Computed values

1. CdAgTlSe₂ (I4̄m2): an optimally tuned hybrid (PBE-based) optimally tuned short-range exact-exchange fraction 25.5 %, spread of the Wannier function used for tuning 3.02 Å²
2. Au₃K₃P₂ (R3̄m): an optimally tuned hybrid (PBE-based) optimally tuned short-range exact-exchange fraction 20.0 %, spread of the Wannier function used for tuning 3.72 Å²
3. ZnCrO4 (Cmcm): an optimally tuned hybrid (PBE-based) optimally tuned short-range exact-exchange fraction 18.3 %, spread of the Wannier function used for tuning 1.02 Å²
4. Ga₂NH₂Cl₄ (P1): an optimally tuned hybrid (PBE-based) optimally tuned short-range exact-exchange fraction 45.5 %, spread of the Wannier function used for tuning 1.34 Å²
5. CaCdSn2O6 (R3): an optimally tuned hybrid (PBE-based) optimally tuned short-range exact-exchange fraction 24.7 %, spread of the Wannier function used for tuning 1.00 Å²
6. 4H-PbI2 (P63mc): an optimally tuned hybrid (PBE-based) optimally tuned short-range exact-exchange fraction 37.0 %, spread of the Wannier function used for tuning 3.56 Å²
7. β-HgAg₂I₄: an optimally tuned hybrid (PBE-based) optimally tuned short-range exact-exchange fraction 37.3 %, spread of the Wannier function used for tuning 7.26 Å²
8. Ba2SeCl2 (P-3m1): an optimally tuned hybrid (PBE-based) optimally tuned short-range exact-exchange fraction 39.0 %, spread of the Wannier function used for tuning 4.26 Å²
9. LiIO₃ (P6₃): an optimally tuned hybrid (PBE-based) optimally tuned short-range exact-exchange fraction 27.7 %, spread of the Wannier function used for tuning 2.31 Å²
10. Hg₂GeSe₄ (I4̄): an optimally tuned hybrid (PBE-based) optimally tuned short-range exact-exchange fraction 25.7 %, spread of the Wannier function used for tuning 2.78 Å²
11. AsTeI (P3m1): an optimally tuned hybrid (PBE-based) optimally tuned short-range exact-exchange fraction 25.7 %, spread of the Wannier function used for tuning 3.58 Å²
12. AlInZnS₄ (I4̄): an optimally tuned hybrid (PBE-based) optimally tuned short-range exact-exchange fraction 31.7 %, spread of the Wannier function used for tuning 1.95 Å²